Substitutional chlorine on the oxygen site in orthorhombic RbTiO(PO$_{4}$) (Pna2$_{1}$) (lattice site 4a (0.22 0.55 0.68), growth environment most favourable for its incorporation) was studied in r2SCAN with HSE06 band edges, where its formation energy ΔE$_{f}$ with the Fermi level at the center of the bandgap equals -0.10 eV. Within r2SCAN with HSE06 band edges, the sulfur self-interstitial in trigonal ordered ZnSe$_{0.5}$S$_{0.5}$ (P3m1) (under the most favorable growth conditions for the defect) is found to have a formation energy ΔE$_{f}$ with the Fermi level at the center of the bandgap of 2.16 eV. Within r2SCAN with HSE06 band edges, a vacancy on the gold sublattice in tetragonal BaAu$_{2}$O$_{4}$ (I4$_{1}$/a) (in equilibrium with the host's decomposition products) is found to have a formation energy ΔE$_{f}$ with the Fermi level at the center of the bandgap of 4.03 eV. Within r2SCAN with HSE06 band edges, substitutional aluminum on the magnesium site in triclinic CaMgP$_{2}$O$_{7}$ (P$\bar{1}$) (under the most favorable growth conditions for the defect) (remark: further charges may be stable) is found to have a formation energy ΔE$_{f}$ with the Fermi level at the center of the bandgap of 0.85 eV. Within r2SCAN with HSE06 band edges, Zr on La's site in LaV2O6(IO3) (Pbcm) (in equilibrium with the phases into which the crystal would decompose) is found to have a formation energy ΔE$_{f}$ with the Fermi level at the center of the bandgap of 1.28 eV. Within r2SCAN with HSE06 band edges, substitutional fluorine on the selenium site in cubic RhPSe (P2$_{1}$3) (under the most favorable growth conditions for the defect) (remark: further charges may be stable) is found to have a formation energy ΔE$_{f}$ with the Fermi level at the center of the bandgap of 2.00 eV. Within r2SCAN+rVV10 with HSE06 band edges, substitutional fluorine on the sulfur site in orthorhombic Cu$_{2}$CdSnTe$_{2}$S$_{2}$ (Fmm2) (under the most favorable growth conditions for the defect) (remark: further charges may be stable) is found to have a formation energy ΔE$_{f}$ with the Fermi level at the center of the bandgap of 1.28 eV. Within r2SCAN+rVV10 with HSE06 band edges, substitutional selenium on the arsenic site in orthorhombic Sr$_{2}$MgAs$_{2}$ (Cmc2$_{1}$) (lattice site 4a (0 0.44 0.8), growth environment most favourable for its incorporation) (remark: further charges may be stable) is found to have a formation energy ΔE$_{f}$ with the Fermi level at the center of the bandgap of 0.38 eV.